H-terminated 4H-SiC(000-1), reaction SiCl2(g) + H* → SiHCl2* (insertion in a surface bond) at a surface C atom, 0.98 nm² simulation cell by r2SCAN+rVV10 -> length of the new Si-C bond in the product 1.84 Å, length of the new Si-H bond in the product 1.47 Å